Calculated properties

r²SCAN-L run on ordered Mg₁.₅Hg₀.₅Ag in P4/mmm (remark: doubtful) finished: extinction coefficient κ (λ = 589 nm) = 4.940